First-principles data

| Formula | Symmetry | Case | Functional | First inflection point of the N K-edge with a full core hole [eV] | Position of the first N K-edge XANES peak (full core hole) [eV] | N K-edge XANES first-peak cross section (full core hole) [Mb] | Energy of the strongest N K-edge peak (full core hole) [eV] |
|---|---|---|---|---|---|---|---|
| NOBr | Pnma | element: N, hole: whole | r²SCAN, with a whole hole | 400.6 | 400.96 | 13.291 | 401.0 |
| PON | I212121 | element: N, hole: whole | r²SCAN, with a whole hole | 401.1 | 401.6 | 1.849 | 401.6 |